DFT results

compound	space group	case	theory	volume [Å³/atom]
Cd₂Zn₂Se₃Te	#5	biaxial ε∥ = +1%, (001) plane	HSE06	27.6